DFT results

With OFR2, we obtain for the Sc$_{\mathrm{Yb}}$ defect in OPbYb$_3$ (Pm$\bar{3}$m, cubic) (Sc doping level: 8.33%) a density of states within about 0.4 eV of the Fermi energy of 0.300 states/eV per atom.
Calculations on Mo$_4$Ti$_7$VZr$_4$ (I4mm, tetragonal) (near configuration) with HISS yield a density of states within about 0.4 eV of the Fermi energy of 1.064 states/eV per atom.
Calculations on a neutral Rh-on-Cu antisite in Mg4Rh2AuCu (R-3m) (32-atom cell) with DFT-PBEsol yield a density of states within about 0.4 eV of the Fermi energy of 0.334 states/eV per atom.
With BLYP, we obtain for the Ge$_{\mathrm{Ir}}$ defect in A15 IrV$_3$ (Pm$\bar{3}$n, cubic) (1 out of 8) a density of states within about 0.4 eV of the Fermi energy of 0.878 states/eV per atom.
Calculations on the Ag$_{\mathrm{Mg}}$ defect in Au$_3$Ba$_2$MgZn$_4$ (P$\bar{4}$m2, tetragonal) (1 out of 4) with DFT-PBEsol yield a density of states within about 0.4 eV of the Fermi energy of 0.507 states/eV per atom.
With SCAN+rVV10, we obtain for the C$_{\mathrm{i}}^{0}$ defect in HfN (P6$_3$/mmc, hexagonal) (36-atom host supercell) a density of states within about 0.4 eV of the Fermi energy of 0.233 states/eV per atom.
Calculations on the V$_{\mathrm{Ni}}^{0}$ defect (next to 5 Al, 3 Hf and 6 Ni) in Al$_3$HfNi$_4$ (R$\bar{3}$m, rhombohedral) (32-atom host supercell) with optB88-vdW yield a density of states within about 0.4 eV of the Fermi energy of 0.512 states/eV per atom.
Calculations on BMg$_2$Pt$_6$ (Fm$\bar{3}$m, cubic) with DFT-PBEsol yield a density of states within about 0.4 eV of the Fermi energy of 0.486 states/eV per atom.
With WC, we obtain for the W$_{\mathrm{Ti}}$ defect in AuFe$_4$Ti (F$\bar{4}$3m, cubic) (1 out of 4) (remark: doubtful) a density of states within about 0.4 eV of the Fermi energy of 0.922 states/eV per atom, a spin polarization P close to the Fermi level of -26.71 %, a net μ$_{spin}$ per cell of 27.16 μB and a largest local magnetic moment (spin contribution) of 2.005 μB.
With r2SCAN-L, we obtain for a neutral Ni-on-In antisite in Ti2Pd2Ni2InAl (P-4m2) (32-atom cell) (remark: doubtful: the average over energy may be far from the value at the Fermi level itself, and can even change the other way) a density of states within about 0.4 eV of the Fermi energy of 0.792 states/eV per atom.
With TM, we obtain for the V$_{\mathrm{Pd}}^{0}$ defect in Al$_2$CuPd (P4/mmm, tetragonal) (32-atom host supercell) a density of states within about 0.4 eV of the Fermi energy of 0.222 states/eV per atom.
Calculations on the H$_{\mathrm{i}}^{0}$ defect in Sb$_2$SnZr$_5$ (C2/c, monoclinic) (32-atom host supercell) with SOGGA yield a density of states within about 0.4 eV of the Fermi energy of 0.766 states/eV per atom.
With DFT-HSE06, we obtain for the W$_{\mathrm{Hf}}$ defect in Hf$_2$InN (P6$_3$/mmc, hexagonal) (1 out of 16) a density of states within about 0.4 eV of the Fermi energy of 0.294 states/eV per atom.
Calculations on the V$_{\mathrm{Al}}^{0}$ defect (site 2 of 4) in Ag$_2$Al$_9$Ti (P4/mmm, tetragonal) (48-atom host supercell) with HISS yield a density of states within about 0.4 eV of the Fermi energy of 0.328 states/eV per atom.
Calculations on the Fe$_{\mathrm{V}}$ defect in CsOS$_2$V$_2$ (P4/mmm, tetragonal) (1 out of 8) with r2SCAN+rVV10 yield a density of states within about 0.4 eV of the Fermi energy of 0.300 states/eV per atom, a spin polarization P close to the Fermi level of -28.42 %, a net μ$_{spin}$ per cell of 1.007 μB and a largest local magnetic moment (spin contribution) of 3.293 μB.
Calculations on the Ga$_{\mathrm{Al}}$ defect in Al$_{12}$V (Im$\bar{3}$, cubic) (1 out of 24) with HSE12s+SOC yield a density of states within about 0.4 eV of the Fermi energy of 0.403 states/eV per atom.
With DFT-r2SCAN, we obtain for Au$_3$Ni$_{16}$PdV$_4$ (P$\bar{4}$3m, cubic) (remark: doubtful: the average over energy may be far from the value at the Fermi level itself, and can even change the other way) a density of states within about 0.4 eV of the Fermi energy of 1.038 states/eV per atom.
With DFT-r2SCAN, we obtain for the H$_{\mathrm{i}}^{0}$ defect in As$_3$Ca$_4$La$_2$O$_2$ (I4/mmm, tetragonal) (44-atom host supercell) (remark: doubtful) a density of states within about 0.4 eV of the Fermi energy of 0.201 states/eV per atom.
With DFT-PBEsol, we obtain for the O$_{\mathrm{i}}^{0}$ defect in AlSr (Cmcm, orthorhombic) (32-atom host supercell) a density of states within about 0.4 eV of the Fermi energy of 0.685 states/eV per atom.
Calculations on Br$_4$FeMn (R$\bar{3}$m, rhombohedral) with DFT-r2SCAN (remark: doubtful: the run may have ended in a false, metastable or unconverged electronic or spin state) yield a density of states within about 0.4 eV of the Fermi energy of 0.375 states/eV per atom and a spin polarization P close to the Fermi level of -99.99 %.
Calculations on the As$_{\mathrm{Ge}}$ defect in GeNiPd (P4/nmm, tetragonal) (1 out of 8) with WC yield a density of states within about 0.4 eV of the Fermi energy of 0.326 states/eV per atom.
With DFT-r2SCAN, we obtain for the V$_{\mathrm{Au}}^{0}$ defect in AuCZr$_2$ (P2$_1$/m, monoclinic) (32-atom host supercell) a density of states within about 0.4 eV of the Fermi energy of 0.548 states/eV per atom.
With DFT-PBEsol, we obtain for the V$_{\mathrm{Ti}}^{0}$ defect (site 1 of 2) in Cr$_2$N$_5$NbTi$_2$ (I4mm, tetragonal) (50-atom host supercell) (remark: not the ground state) a density of states within about 0.4 eV of the Fermi energy of 0.466 states/eV per atom, a spin polarization P close to the Fermi level of 15.83 % and a largest local magnetic moment (spin contribution) of 2.061 μB.
With optB88-vdW, we obtain for V substituting for Ta in Ta2PdS6 (C2/m) (16.7% V) a density of states within about 0.4 eV of the Fermi energy of 0.172 states/eV per atom.
Calculations on the Sc$_{\mathrm{Ge}}$ defect in A15 GeNb$_3$ (Pm$\bar{3}$n, cubic) (1 out of 8) with r2SCAN+SOC yield a density of states within about 0.4 eV of the Fermi energy of 0.948 states/eV per atom.
With DFT-PBEsol, we obtain for the Sr$_{\mathrm{i}}^{0}$ defect in SSb$_5$Sr$_8$ (I$\bar{4}$, tetragonal) (28-atom host supercell) a density of states within about 0.4 eV of the Fermi energy of 0.021 states/eV per atom.
Calculations on the Pb$_{\mathrm{Al}}$ defect in AlPd$_9$Ti$_2$ (P4/mmm, tetragonal) (1 out of 4) with DFT-PBEsol yield a density of states within about 0.4 eV of the Fermi energy of 0.446 states/eV per atom.
Calculations on the Cd$_{\mathrm{Zn}}$ defect in AgSc$_4$Zn (P4/mmm, tetragonal) (1 out of 4) with HISS yield a density of states within about 0.4 eV of the Fermi energy of 0.936 states/eV per atom.
With DFT-PBEsol, we obtain for the Al$_{\mathrm{i}}^{0}$ defect in Ag$_3$Al$_5$ (P2/m, monoclinic) (32-atom host supercell) a density of states within about 0.4 eV of the Fermi energy of 0.297 states/eV per atom.
Calculations on AlS$_9$Ti$_8$ (R3m, rhombohedral) (dopants far apart) with MS0 yield a density of states within about 0.4 eV of the Fermi energy of 0.318 states/eV per atom.
With rMS-RPBEl, we obtain for the Sb$_{\mathrm{Ge}}$ defect in ordered WGe$_{0.5}$Si$_{1.5}$ (P2$_1$/m, monoclinic) (1 out of 4) a density of states within about 0.4 eV of the Fermi energy of 0.181 states/eV per atom.
With DFT-PBEsol, we obtain for Ga substituting for Pd in A15 V3Pd (Pm-3n) (25% Ga) a density of states within about 0.4 eV of the Fermi energy of 1.129 states/eV per atom.